Relaxed structures from a DFT study of these cases:
- an N vacancy with added F near the interface of h-BN on monolayer MoS2
- an N vacancy near the interface of h-BN on monolayer MoS2

They can include metastable forms and reference structures, such as a clean host or a free molecule. Learned potentials proposed many of the starting structures, and made any amorphous part.

A periodic cell (B126FMo26N126S52, charge -1), relaxed in HSE06+D3(BJ):
331
Lattice="11.4384 0 0 0 19.8119 0 0 0 16.3476" pbc="T T T"
S 4.436 0.168 1.543
S 1.354 0.93 1.544
S 9.711 1.697 1.548
S 3.559 3.219 1.55
S 1.795 9.307 1.55
S 3.992 11.59 1.546
S 0.913 12.353 1.544
S 9.274 13.114 1.544
S 6.193 13.879 1.543
S 3.112 14.642 1.54
S 0.035 15.405 1.54
S 8.395 16.169 1.54
S 5.314 16.931 1.54
S 2.234 17.692 1.539
S 10.593 18.456 1.54
S 7.514 19.22 1.542
S 6.636 2.459 1.55
S 0.472 3.982 1.551
S 8.831 4.745 1.555
S 5.759 5.504 1.556
S 2.679 6.265 1.554
S 11.031 7.025 1.555
S 7.952 7.782 1.556
S 4.877 8.543 1.555
S 10.152 10.065 1.551
S 7.074 10.824 1.55
Mo 11.033 0.42 3.076
Mo 7.953 1.183 3.079
Mo 4.876 1.944 3.08
Mo 1.795 2.707 3.08
Mo 10.151 3.472 3.085
Mo 7.075 4.233 3.087
Mo 3.999 4.994 3.087
Mo 0.916 5.757 3.086
Mo 9.272 6.518 3.089
Mo 6.196 7.277 3.09
Mo 3.117 8.041 3.086
Mo 0.035 8.802 3.085
Mo 8.393 9.56 3.087
Mo 5.313 10.324 3.083
Mo 2.233 11.087 3.079
Mo 10.593 11.848 3.079
Mo 7.513 12.609 3.078
Mo 4.431 13.373 3.075
Mo 1.353 14.136 3.074
Mo 9.714 14.897 3.074
Mo 6.633 15.66 3.073
Mo 3.553 16.421 3.072
Mo 0.475 17.183 3.072
Mo 8.834 17.947 3.073
Mo 5.754 18.707 3.074
Mo 2.674 19.468 3.074
S 4.435 0.161 4.608
S 1.355 0.924 4.609
S 9.711 1.688 4.612
S 6.635 2.449 4.613
S 3.558 3.211 4.614
S 0.475 3.977 4.615
S 8.832 4.74 4.619
S 5.757 5.501 4.62
S 2.678 6.266 4.618
S 11.035 7.028 4.618
S 7.954 7.785 4.622
S 4.874 8.549 4.618
S 1.796 9.313 4.615
S 10.156 10.071 4.615
S 7.072 10.833 4.615
S 3.99 11.598 4.611
S 0.914 12.359 4.61
S 9.275 13.12 4.609
S 6.191 13.883 4.608
S 3.111 14.646 4.607
S 0.036 15.407 4.606
S 8.395 16.17 4.606
S 5.313 16.93 4.605
S 2.234 17.69 4.606
S 10.594 18.453 4.606
S 7.514 19.214 4.607
B 6.66 1.911 7.846
N 8.023 2.381 7.838
B 8.296 3.797 7.819
B 5.843 4.269 7.822
N 7.205 4.738 7.77
N 4.753 5.212 7.841
B 9.93 5.683 7.835
B 7.478 6.155 7.774
B 5.027 6.627 7.811
N 8.842 6.627 7.771
N 6.387 7.1 7.761
N 3.937 7.571 7.835
B 9.112 8.042 7.808
B 6.661 8.514 7.812
N 10.474 8.514 7.832
B 4.21 8.986 7.846
N 8.023 8.988 7.827
B 5.026 0.024 7.887
N 8.84 0.023 7.876
B 2.575 0.497 7.935
N 6.388 0.495 7.861
B 0.125 0.968 7.939
N 3.937 0.968 7.919
B 9.113 1.439 7.877
N 10.475 1.91 7.924
B 4.209 2.384 7.913
N 5.57 2.853 7.856
B 10.747 3.326 7.922
N 9.658 4.267 7.856
B 3.393 4.741 7.912
B 0.942 5.212 7.928
N 2.303 5.684 7.92
N 11.291 6.154 7.876
B 2.576 7.098 7.872
B 0.125 7.57 7.854
N 1.486 8.042 7.859
B 1.759 9.457 7.855
N 5.572 9.459 7.853
N 3.121 9.93 7.862
B 10.745 9.929 7.864
N 0.669 10.402 7.864
B 8.295 10.401 7.898
B 5.845 10.872 7.917
N 9.656 10.873 7.907
B 3.394 11.344 7.895
B 0.941 11.816 7.886
N 4.755 11.816 7.936
N 2.304 12.288 7.893
B 9.928 12.287 7.936
N 11.289 12.76 7.912
B 2.576 13.702 7.904
B 0.123 14.174 7.908
N 3.938 14.173 7.933
N 1.486 14.646 7.889
N 10.472 15.117 7.924
B 4.21 15.588 7.922
B 1.758 16.061 7.885
N 5.571 16.06 7.94
N 3.12 16.532 7.889
B 10.745 16.532 7.901
N 0.669 17.005 7.881
B 8.294 17.003 7.92
B 5.843 17.475 7.907
N 9.656 17.476 7.9
B 3.392 17.949 7.894
N 7.205 17.947 7.897
B 0.941 18.421 7.899
N 4.754 18.419 7.891
N 2.303 18.893 7.905
B 9.929 18.892 7.893
B 7.477 19.363 7.871
N 11.291 19.364 7.91
N 1.487 1.44 7.968
B 1.759 2.855 7.973
N 3.12 3.326 7.954
N 0.669 3.797 7.965
N 7.206 11.344 7.95
B 7.478 12.758 7.984
B 5.027 13.23 7.96
N 8.839 13.231 7.98
N 6.388 13.702 7.994
B 9.11 14.645 7.961
B 6.66 15.116 7.972
N 8.021 15.588 7.964
N 7.476 6.153 10.719
B 7.205 4.753 10.952
B 8.823 6.62 10.953
B 6.397 7.086 10.951
N 8.29 3.8 11.061
N 5.844 4.271 11.06
B 9.65 4.271 11.106
B 4.756 5.212 11.104
N 9.922 5.683 11.062
N 5.029 6.625 11.058
N 9.107 8.036 11.059
N 6.66 8.507 11.058
B 8.02 8.976 11.103
N 5.026 0.024 11.246
B 8.837 0.028 11.244
B 6.387 0.5 11.232
B 3.937 0.971 11.246
N 9.108 1.442 11.22
N 6.659 1.913 11.188
B 10.47 1.914 11.226
N 4.21 2.384 11.221
B 8.019 2.391 11.164
N 1.756 2.854 11.243
B 5.573 2.862 11.164
B 3.119 3.328 11.225
N 10.741 3.327 11.196
B 0.664 3.798 11.223
N 3.392 4.741 11.193
N 0.936 5.212 11.214
B 2.3 5.682 11.213
B 11.28 6.152 11.164
N 2.576 7.096 11.21
N 0.121 7.567 11.188
B 3.942 7.563 11.161
B 1.483 8.036 11.222
B 10.465 8.504 11.164
N 4.21 8.98 11.187
B 5.574 9.445 11.163
N 1.757 9.452 11.238
B 3.12 9.921 11.232
N 10.742 9.922 11.22
B 0.665 10.393 11.244
N 8.293 10.394 11.194
N 5.843 10.865 11.22
B 9.653 10.865 11.225
N 3.391 11.339 11.248
B 7.205 11.336 11.225
B 4.754 11.808 11.246
N 9.927 12.283 11.249
N 7.476 12.755 11.249
N 7.476 19.365 11.245
N 2.575 0.496 11.255
N 0.122 0.968 11.25
B 1.484 1.441 11.253
N 0.939 11.811 11.255
B 2.302 12.281 11.257
B 11.288 12.754 11.256
N 5.025 13.226 11.255
B 8.838 13.226 11.253
N 2.574 13.699 11.258
B 6.388 13.698 11.256
N 0.123 14.172 11.257
B 3.936 14.17 11.258
B 1.485 14.643 11.258
N 9.111 14.644 11.256
N 6.659 15.116 11.256
B 10.472 15.116 11.258
N 4.208 15.587 11.256
B 8.021 15.588 11.257
N 1.757 16.06 11.256
B 5.57 16.06 11.257
B 3.119 16.532 11.257
N 10.745 16.532 11.256
B 0.668 17.005 11.258
N 8.293 17.005 11.255
N 5.843 17.476 11.254
B 9.655 17.478 11.257
N 3.392 17.948 11.256
B 7.204 17.95 11.254
N 0.94 18.42 11.257
B 4.754 18.422 11.255
B 2.303 18.893 11.258
N 9.927 18.893 11.254
B 11.289 19.366 11.256
F 7.461 6.163 13.12
N 1.483 1.434 14.524
B 1.757 2.854 14.526
N 0.667 3.792 14.541
B 7.473 12.744 14.52
B 5.023 13.221 14.539
N 8.834 13.221 14.52
N 6.385 13.692 14.505
B 9.106 14.634 14.539
B 6.656 15.106 14.528
N 8.017 15.579 14.536
B 5.021 0.015 14.611
N 8.836 0.011 14.623
B 2.571 0.491 14.557
N 6.383 0.481 14.644
B 0.12 0.966 14.556
N 3.932 0.957 14.577
B 9.108 1.432 14.642
N 10.47 1.904 14.582
B 4.208 2.377 14.606
N 3.12 3.321 14.554
B 10.736 3.329 14.603
B 3.404 4.739 14.617
B 0.944 5.209 14.596
N 2.307 5.679 14.594
B 7.475 6.15 14.56
B 1.757 9.451 14.649
N 3.117 9.928 14.647
N 0.667 10.398 14.636
B 8.289 10.38 14.637
B 5.84 10.862 14.613
N 9.652 10.864 14.607
B 3.39 11.338 14.607
N 7.203 11.334 14.566
B 0.937 11.809 14.61
N 4.751 11.811 14.567
N 2.299 12.283 14.601
B 9.922 12.275 14.566
N 11.284 12.752 14.585
B 2.571 13.695 14.592
B 0.118 14.165 14.59
N 3.933 14.167 14.563
N 1.48 14.639 14.609
N 10.467 15.109 14.576
B 4.205 15.58 14.576
N 5.567 16.05 14.558
B 1.753 16.053 14.614
N 3.115 16.524 14.608
B 10.74 16.524 14.597
N 0.663 16.997 14.617
B 8.289 16.993 14.578
B 5.838 17.466 14.59
N 9.651 17.466 14.596
B 3.387 17.941 14.601
N 7.2 17.936 14.6
B 0.936 18.415 14.596
N 4.749 18.409 14.604
N 2.298 18.885 14.587
B 9.925 18.884 14.602
B 7.473 19.353 14.628
N 11.287 19.357 14.583
B 6.657 1.901 14.695
N 8.02 2.363 14.722
N 5.564 2.837 14.704
N 9.654 4.262 14.715
N 4.756 5.206 14.735
N 11.3 6.149 14.684
B 2.577 7.094 14.657
B 0.125 7.564 14.69
N 3.93 7.57 14.735
N 1.487 8.039 14.651
N 10.48 8.512 14.731
B 4.208 8.981 14.705
N 5.565 9.46 14.721
B 10.743 9.92 14.659
B 8.28 3.792 14.795
B 5.856 4.258 14.795
B 9.926 5.689 14.781
B 5.035 6.632 14.814
B 9.116 8.021 14.813
B 6.649 8.497 14.817
N 8.021 8.977 14.756
N 7.199 4.701 14.924
N 8.869 6.628 14.925
N 6.365 7.112 14.948

A periodic cell (B126FMo26N126S52, net moment 1 μB), relaxed in HSE06+D3(BJ):
331
Lattice="11.4384 0 0 0 19.8119 0 0 0 16.3476" pbc="T T T"
S 4.43 0.156 1.547
S 1.348 0.919 1.549
S 0.908 12.347 1.55
S 9.27 13.108 1.549
S 6.187 13.872 1.547
S 3.107 14.635 1.545
S 0.031 15.397 1.544
S 8.39 16.161 1.545
S 5.309 16.922 1.544
S 2.229 17.682 1.544
S 10.589 18.447 1.545
S 7.509 19.21 1.547
S 9.706 1.684 1.553
S 6.629 2.446 1.555
S 3.551 3.206 1.554
S 0.467 3.971 1.559
S 8.825 4.734 1.568
S 5.75 5.491 1.56
S 2.671 6.255 1.559
S 11.027 7.017 1.57
S 7.951 7.768 1.566
S 4.868 8.536 1.558
S 1.788 9.3 1.557
S 10.149 10.06 1.559
S 7.067 10.819 1.554
S 3.986 11.584 1.55
Mo 11.027 0.41 3.082
Mo 7.947 1.173 3.084
Mo 4.869 1.933 3.084
Mo 1.789 2.696 3.086
Mo 10.146 3.459 3.091
Mo 7.066 4.221 3.092
Mo 3.991 4.983 3.09
Mo 0.911 5.746 3.094
Mo 9.268 6.506 3.101
Mo 6.188 7.266 3.091
Mo 3.11 8.032 3.09
Mo 0.03 8.795 3.093
Mo 8.388 9.553 3.089
Mo 5.307 10.316 3.086
Mo 2.228 11.08 3.085
Mo 10.588 11.842 3.085
Mo 7.508 12.602 3.082
Mo 4.427 13.366 3.08
Mo 1.349 14.128 3.079
Mo 9.71 14.89 3.079
Mo 6.629 15.652 3.078
Mo 3.548 16.413 3.077
Mo 0.47 17.175 3.078
Mo 8.829 17.938 3.078
Mo 5.749 18.698 3.078
Mo 2.669 19.458 3.079
S 4.429 0.151 4.613
S 1.349 0.913 4.615
S 9.705 1.676 4.618
S 6.627 2.438 4.618
S 3.552 3.2 4.618
S 0.47 3.965 4.622
S 8.825 4.726 4.627
S 5.749 5.491 4.623
S 2.674 6.256 4.623
S 11.031 7.019 4.628
S 7.945 7.778 4.625
S 4.869 8.54 4.62
S 1.791 9.306 4.621
S 10.148 10.065 4.621
S 7.067 10.825 4.617
S 3.986 11.59 4.616
S 0.91 12.352 4.616
S 9.269 13.114 4.615
S 6.187 13.876 4.612
S 3.107 14.638 4.612
S 0.031 15.399 4.612
S 8.39 16.162 4.611
S 5.308 16.922 4.611
S 2.229 17.68 4.612
S 10.588 18.443 4.612
S 7.508 19.205 4.612
N 8.017 2.374 7.846
B 8.289 3.789 7.829
B 5.836 4.261 7.832
N 7.198 4.731 7.786
B 9.923 5.676 7.842
B 7.471 6.148 7.783
B 5.019 6.62 7.821
N 8.835 6.619 7.784
N 6.381 7.093 7.775
N 3.93 7.563 7.842
B 9.105 8.035 7.814
B 6.654 8.508 7.819
N 10.467 8.507 7.835
N 8.016 8.98 7.832
B 5.019 0.017 7.89
N 8.833 0.016 7.878
B 2.569 0.489 7.936
N 6.381 0.488 7.865
B 0.119 0.96 7.94
N 3.93 0.961 7.922
B 9.106 1.431 7.881
B 6.654 1.903 7.853
N 10.468 1.903 7.926
B 4.202 2.376 7.918
N 5.563 2.846 7.865
B 10.74 3.318 7.924
N 9.651 4.26 7.863
B 3.385 4.733 7.917
B 0.935 5.204 7.93
N 4.746 5.205 7.852
N 2.296 5.676 7.923
N 11.284 6.147 7.88
B 2.568 7.091 7.875
B 0.118 7.562 7.856
N 1.479 8.034 7.862
B 4.203 8.979 7.851
B 1.752 9.45 7.856
N 5.565 9.452 7.859
N 3.114 9.922 7.864
B 10.738 9.923 7.865
N 0.662 10.394 7.864
B 8.288 10.394 7.899
B 5.838 10.866 7.919
N 9.649 10.866 7.907
B 3.387 11.337 7.896
B 0.934 11.809 7.886
N 4.749 11.809 7.938
N 2.297 12.281 7.893
B 9.921 12.281 7.936
N 11.283 12.753 7.912
B 2.57 13.695 7.904
B 0.117 14.167 7.908
N 3.931 14.166 7.934
N 1.479 14.639 7.889
N 10.465 15.11 7.924
B 4.203 15.581 7.923
B 1.752 16.054 7.885
N 5.565 16.053 7.941
N 3.114 16.525 7.89
B 10.738 16.525 7.901
N 0.662 16.998 7.881
B 8.287 16.996 7.921
B 5.837 17.468 7.909
N 9.649 17.469 7.901
B 3.386 17.941 7.894
N 7.198 17.94 7.899
B 0.935 18.414 7.899
N 4.747 18.413 7.892
N 2.297 18.886 7.906
B 9.922 18.884 7.894
B 7.471 19.355 7.874
N 11.284 19.357 7.911
N 1.48 1.432 7.969
B 1.752 2.847 7.974
N 3.113 3.319 7.957
N 0.662 3.79 7.968
N 7.199 11.337 7.951
B 7.471 12.752 7.984
B 5.021 13.223 7.961
N 8.832 13.224 7.98
N 6.382 13.695 7.995
B 9.104 14.638 7.961
B 6.654 15.109 7.972
N 8.015 15.581 7.965
N 7.461 6.148 10.794
B 7.194 4.741 10.976
N 9.916 5.68 11.045
B 8.822 6.62 10.956
B 6.381 7.089 10.974
N 9.101 8.035 11.04
N 8.282 3.796 11.073
N 5.834 4.266 11.087
B 9.643 4.267 11.097
B 4.745 5.208 11.119
B 11.275 6.15 11.141
N 5.018 6.622 11.084
N 6.651 8.505 11.069
B 10.459 8.505 11.141
B 8.012 8.976 11.093
N 5.017 0.021 11.247
B 8.829 0.022 11.242
B 6.379 0.494 11.233
N 0.113 0.965 11.248
B 3.928 0.965 11.244
B 1.476 1.436 11.248
N 9.1 1.438 11.22
N 6.651 1.909 11.195
B 10.462 1.909 11.22
N 4.201 2.38 11.224
B 8.011 2.384 11.167
N 1.748 2.851 11.239
B 5.562 2.854 11.173
B 3.11 3.323 11.222
N 10.733 3.324 11.19
B 0.657 3.794 11.211
N 3.383 4.737 11.197
N 0.928 5.209 11.203
B 2.292 5.679 11.207
N 2.566 7.094 11.21
N 0.113 7.565 11.174
B 3.93 7.563 11.168
B 1.475 8.035 11.211
N 4.201 8.979 11.193
B 5.564 9.447 11.165
N 1.748 9.45 11.234
B 3.111 9.921 11.23
N 10.734 9.921 11.209
B 0.658 10.393 11.235
N 8.285 10.392 11.188
N 5.835 10.863 11.22
B 9.646 10.864 11.213
N 3.383 11.337 11.248
B 7.196 11.336 11.219
B 4.746 11.808 11.244
N 9.919 12.281 11.245
N 7.468 12.752 11.246
B 8.83 13.225 11.248
N 7.468 19.361 11.245
N 2.566 0.492 11.254
N 0.931 11.809 11.252
B 2.293 12.281 11.254
B 11.28 12.753 11.252
N 5.017 13.224 11.255
N 2.566 13.697 11.258
B 6.379 13.697 11.253
N 0.115 14.169 11.256
B 3.928 14.168 11.257
B 1.477 14.641 11.257
N 9.102 14.641 11.254
N 6.651 15.113 11.255
B 10.464 15.113 11.255
N 4.2 15.585 11.257
B 8.013 15.585 11.255
N 1.749 16.057 11.257
B 5.562 16.057 11.255
B 3.111 16.529 11.256
N 10.736 16.529 11.256
B 0.66 17.001 11.256
N 8.285 17.001 11.255
N 5.834 17.473 11.254
B 9.647 17.474 11.255
N 3.383 17.944 11.256
B 7.196 17.946 11.252
N 0.932 18.417 11.257
B 4.745 18.417 11.253
B 2.294 18.889 11.256
N 9.918 18.889 11.253
B 11.28 19.361 11.254
F 7.893 6.32 13.175
N 1.498 1.448 14.523
B 1.774 2.861 14.518
N 3.132 3.334 14.533
N 0.68 3.806 14.538
B 7.489 12.767 14.514
B 5.039 13.239 14.538
N 8.85 13.24 14.517
N 6.4 13.71 14.504
B 9.122 14.655 14.536
B 6.672 15.125 14.527
N 8.033 15.597 14.534
B 5.037 0.03 14.607
N 8.851 0.031 14.621
B 2.587 0.503 14.557
N 6.398 0.5 14.634
B 0.136 0.976 14.555
N 3.947 0.973 14.572
B 9.123 1.446 14.631
N 10.485 1.92 14.575
B 4.221 2.388 14.583
B 10.759 3.332 14.597
B 3.413 4.748 14.58
B 0.967 5.215 14.588
N 2.319 5.692 14.571
B 7.487 6.165 14.573
B 2.589 7.106 14.634
B 1.771 9.471 14.648
N 3.13 9.941 14.636
N 0.683 10.416 14.638
B 8.304 10.413 14.629
B 5.854 10.881 14.596
N 9.667 10.883 14.609
B 3.405 11.355 14.603
N 7.218 11.352 14.554
B 0.955 11.832 14.611
N 4.767 11.825 14.563
N 2.316 12.299 14.603
B 9.939 12.301 14.564
N 11.3 12.771 14.585
B 2.588 13.714 14.594
B 0.135 14.186 14.59
N 3.95 14.183 14.566
N 1.497 14.656 14.611
N 10.483 15.127 14.575
B 4.221 15.598 14.578
B 1.769 16.071 14.616
N 5.583 16.067 14.559
N 3.132 16.541 14.612
B 10.756 16.542 14.598
N 0.679 17.014 14.62
B 8.305 17.012 14.577
B 5.854 17.483 14.59
N 9.667 17.485 14.597
B 3.403 17.956 14.605
N 7.216 17.954 14.599
B 0.952 18.429 14.6
N 4.765 18.426 14.606
N 2.314 18.9 14.592
B 9.94 18.9 14.603
B 7.488 19.37 14.625
N 11.302 19.373 14.586
B 6.669 1.916 14.667
N 8.034 2.386 14.691
N 5.578 2.855 14.661
B 8.288 3.804 14.75
B 5.858 4.272 14.724
N 9.671 4.279 14.715
N 4.765 5.219 14.67
N 11.315 6.16 14.698
B 5.038 6.639 14.739
B 0.144 7.582 14.707
N 3.942 7.582 14.687
N 1.495 8.052 14.652
B 4.219 8.995 14.672
N 5.581 9.47 14.683
B 10.763 9.952 14.665
N 7.207 4.726 14.821
B 9.983 5.668 14.812
N 6.378 7.119 14.839
B 9.14 8.095 14.847
B 6.657 8.512 14.764
N 10.493 8.534 14.752
N 8.037 8.995 14.75
N 8.892 6.647 15.006

A periodic cell (B126FMo26N126S52, charge +1), relaxed in HSE06+D3(BJ):
331
Lattice="11.4384 0 0 0 19.8119 0 0 0 16.3476" pbc="T T T"
S 4.481 0.311 1.545
S 1.399 1.076 1.546
S 7.117 10.988 1.55
S 4.034 11.754 1.545
S 0.959 12.516 1.542
S 9.32 13.275 1.542
S 6.238 14.038 1.541
S 3.157 14.8 1.538
S 0.081 15.56 1.539
S 8.44 16.321 1.54
S 5.359 17.08 1.539
S 2.279 17.841 1.54
S 10.637 18.604 1.541
S 7.557 19.364 1.544
S 9.755 1.839 1.552
S 6.682 2.607 1.557
S 3.605 3.364 1.554
S 0.522 4.132 1.554
S 8.869 4.9 1.565
S 5.814 5.656 1.566
S 2.724 6.421 1.556
S 11.076 7.18 1.559
S 7.997 7.928 1.564
S 4.923 8.699 1.558
S 1.84 9.469 1.55
S 10.201 10.226 1.551
Mo 11.077 0.569 3.076
Mo 7.995 1.33 3.078
Mo 4.923 2.089 3.079
Mo 1.841 2.857 3.079
Mo 10.196 3.62 3.078
Mo 7.121 4.385 3.09
Mo 4.044 5.146 3.08
Mo 0.963 5.912 3.082
Mo 9.315 6.67 3.089
Mo 6.242 7.428 3.089
Mo 3.161 8.201 3.081
Mo 0.081 8.957 3.08
Mo 8.439 9.718 3.078
Mo 5.354 10.483 3.078
Mo 2.277 11.248 3.076
Mo 10.638 12.008 3.076
Mo 7.558 12.768 3.075
Mo 4.476 13.533 3.073
Mo 1.398 14.293 3.073
Mo 9.76 15.053 3.073
Mo 6.679 15.814 3.072
Mo 3.598 16.574 3.072
Mo 0.519 17.335 3.073
Mo 8.879 18.095 3.073
Mo 5.799 18.855 3.074
Mo 2.719 19.616 3.075
S 4.48 0.307 4.606
S 1.4 1.072 4.606
S 9.756 1.838 4.606
S 6.679 2.595 4.61
S 3.604 3.363 4.605
S 0.52 4.129 4.606
S 8.881 4.889 4.615
S 5.8 5.653 4.616
S 2.725 6.42 4.606
S 11.084 7.183 4.61
S 8 7.944 4.615
S 4.917 8.708 4.61
S 1.84 9.473 4.607
S 10.2 10.23 4.606
S 7.118 10.991 4.605
S 4.035 11.758 4.606
S 0.959 12.519 4.606
S 9.32 13.279 4.606
S 6.237 14.04 4.605
S 3.156 14.801 4.606
S 0.081 15.56 4.606
S 8.44 16.321 4.605
S 5.358 17.079 4.606
S 2.279 17.838 4.606
S 10.637 18.6 4.606
S 7.558 19.36 4.605
B 6.643 1.858 7.845
N 8.006 2.329 7.833
N 5.553 2.801 7.845
B 8.278 3.744 7.812
B 5.826 4.216 7.81
N 9.641 4.215 7.837
N 7.188 4.687 7.76
N 4.736 5.16 7.82
B 9.912 5.631 7.82
B 7.461 6.104 7.771
N 11.274 6.103 7.845
B 5.009 6.576 7.802
N 8.824 6.576 7.768
B 2.558 7.047 7.846
N 6.371 7.049 7.765
B 0.107 7.519 7.835
N 3.92 7.519 7.819
N 1.469 7.99 7.835
B 9.095 7.991 7.813
B 6.644 8.464 7.828
N 10.456 8.463 7.825
B 4.194 8.935 7.848
N 8.005 8.936 7.843
B 1.742 9.406 7.847
B 2.558 0.445 7.944
N 6.37 0.443 7.857
B 0.108 0.916 7.946
N 3.919 0.916 7.921
B 9.096 1.387 7.878
N 10.457 1.858 7.921
B 4.191 2.331 7.907
N 3.102 3.274 7.932
B 10.729 3.273 7.909
N 0.652 3.745 7.941
B 3.375 4.688 7.884
B 0.924 5.159 7.896
N 2.285 5.631 7.88
N 5.555 9.407 7.866
N 3.104 9.878 7.857
B 10.728 9.879 7.865
N 0.652 10.35 7.857
B 8.277 10.35 7.91
B 5.827 10.821 7.927
N 9.639 10.822 7.909
B 3.377 11.293 7.894
B 0.924 11.765 7.88
N 4.738 11.764 7.934
N 2.287 12.236 7.882
B 9.911 12.236 7.93
N 11.272 12.708 7.897
B 5.01 13.178 7.948
B 2.559 13.651 7.89
B 0.106 14.123 7.891
N 3.921 14.122 7.912
N 1.469 14.594 7.868
B 9.094 14.594 7.937
B 6.643 15.065 7.945
N 10.455 15.066 7.898
B 4.193 15.537 7.902
N 8.004 15.537 7.931
B 1.741 16.01 7.874
N 5.554 16.008 7.911
N 3.103 16.481 7.876
B 10.728 16.481 7.887
N 0.652 16.954 7.874
B 8.277 16.952 7.897
B 5.826 17.424 7.889
N 9.639 17.424 7.884
B 3.375 17.897 7.893
N 7.188 17.896 7.876
B 0.925 18.369 7.906
N 4.737 18.369 7.883
N 2.286 18.841 7.914
B 9.912 18.84 7.893
B 7.461 19.311 7.866
N 11.274 19.313 7.918
B 5.008 19.784 7.888
N 8.823 19.783 7.873
N 1.469 1.388 7.97
B 1.741 2.802 7.96
N 7.189 11.292 7.955
B 7.46 12.707 7.975
N 8.821 13.179 7.962
N 6.371 13.65 7.973
N 7.46 6.104 10.774
B 7.189 4.696 10.972
B 8.816 6.573 10.973
B 6.376 7.042 10.973
N 8.276 3.749 11.069
N 5.829 4.22 11.069
B 9.636 4.22 11.109
B 4.74 5.162 11.108
N 9.909 5.633 11.07
N 5.012 6.576 11.068
N 9.093 7.987 11.07
N 6.644 8.458 11.071
B 8.005 8.929 11.111
B 6.372 0.448 11.23
N 0.107 0.918 11.248
B 3.922 0.919 11.242
B 1.469 1.39 11.249
N 9.093 1.391 11.219
N 6.644 1.862 11.19
B 10.455 1.862 11.223
N 4.194 2.334 11.22
B 8.005 2.338 11.164
N 1.741 2.805 11.241
B 5.556 2.809 11.165
B 3.104 3.276 11.221
N 10.726 3.277 11.197
B 0.65 3.748 11.219
N 3.377 4.691 11.193
N 0.922 5.162 11.212
B 2.286 5.633 11.209
B 11.268 6.103 11.163
N 2.56 7.047 11.209
N 0.106 7.518 11.19
B 3.925 7.515 11.162
B 1.469 7.988 11.219
B 10.452 8.458 11.166
N 4.194 8.931 11.191
N 1.742 9.403 11.236
B 5.558 9.399 11.167
B 3.104 9.874 11.23
N 10.727 9.874 11.22
B 0.651 10.345 11.241
N 8.277 10.345 11.197
N 5.827 10.817 11.22
B 9.639 10.817 11.223
N 3.376 11.29 11.246
B 7.189 11.289 11.223
B 4.738 11.76 11.243
N 9.912 12.234 11.246
N 7.461 12.706 11.246
B 8.822 13.178 11.248
B 7.189 17.899 11.25
N 7.461 19.314 11.243
N 5.01 19.786 11.244
B 8.822 19.788 11.241
N 2.559 0.446 11.253
N 0.924 11.762 11.252
B 2.286 12.233 11.252
B 11.273 12.706 11.251
N 5.01 13.177 11.252
N 2.558 13.65 11.254
B 6.372 13.649 11.251
N 0.107 14.122 11.253
B 3.921 14.121 11.253
B 1.469 14.594 11.253
N 9.095 14.594 11.251
N 6.644 15.066 11.252
B 10.457 15.066 11.252
N 4.193 15.538 11.252
B 8.006 15.538 11.252
N 1.742 16.01 11.252
B 5.555 16.01 11.252
B 3.104 16.482 11.252
N 10.729 16.482 11.252
B 0.652 16.954 11.253
N 8.278 16.954 11.252
N 5.827 17.426 11.251
B 9.639 17.427 11.252
N 3.376 17.898 11.252
N 0.925 18.37 11.254
B 4.738 18.37 11.25
B 2.287 18.842 11.254
N 9.911 18.843 11.252
B 11.273 19.314 11.252
F 7.459 6.095 13.171
B 2.561 0.449 14.544
B 0.111 0.923 14.548
N 1.473 1.395 14.517
B 1.747 2.81 14.537
B 7.464 12.706 14.519
B 5.014 13.182 14.541
N 8.825 13.18 14.526
N 6.375 13.652 14.517
B 6.647 15.066 14.545
N 3.922 0.918 14.574
B 9.098 1.389 14.644
N 10.46 1.865 14.589
B 4.198 2.333 14.614
N 3.111 3.281 14.576
B 10.727 3.285 14.616
N 0.656 3.753 14.568
B 3.392 4.697 14.64
B 0.934 5.169 14.626
N 2.298 5.638 14.63
B 7.466 6.106 14.616
N 3.108 9.886 14.647
B 8.28 10.342 14.615
N 0.658 10.357 14.635
B 5.83 10.824 14.594
N 9.642 10.822 14.599
B 3.381 11.299 14.6
N 7.193 11.292 14.555
B 0.928 11.77 14.608
N 4.742 11.77 14.559
N 2.29 12.242 14.604
B 9.914 12.236 14.564
N 11.275 12.711 14.592
B 2.562 13.656 14.598
B 0.11 14.126 14.598
N 3.924 14.126 14.577
N 1.472 14.599 14.621
B 9.097 14.595 14.552
N 10.458 15.068 14.592
B 4.196 15.541 14.588
N 8.008 15.538 14.56
B 1.744 16.014 14.616
N 5.558 16.01 14.579
N 3.106 16.485 14.614
B 10.732 16.484 14.603
N 0.655 16.958 14.616
B 8.281 16.953 14.593
B 5.829 17.426 14.6
N 9.643 17.427 14.605
B 3.378 17.901 14.596
N 7.192 17.896 14.615
B 0.927 18.374 14.583
N 4.74 18.37 14.606
N 2.289 18.846 14.574
B 9.916 18.843 14.596
B 7.465 19.312 14.631
N 11.278 19.318 14.571
B 5.012 19.786 14.609
N 8.827 19.784 14.622
N 6.374 0.442 14.651
B 6.647 1.858 14.705
N 8.011 2.323 14.738
N 5.554 2.797 14.723
N 9.642 4.223 14.739
N 11.29 6.108 14.716
B 2.567 7.055 14.679
B 0.116 7.524 14.708
N 3.921 7.529 14.747
N 1.477 7.998 14.674
N 10.469 8.472 14.737
B 4.197 8.942 14.699
N 8.01 8.934 14.734
B 1.747 9.413 14.653
N 5.556 9.418 14.701
B 10.735 9.881 14.652
B 8.273 3.744 14.828
B 5.841 4.211 14.83
N 4.748 5.166 14.761
B 9.922 5.647 14.813
B 5.019 6.593 14.835
B 9.109 7.988 14.819
B 6.639 8.464 14.809
N 7.188 4.659 14.986
N 8.861 6.59 14.969
N 6.354 7.075 14.976
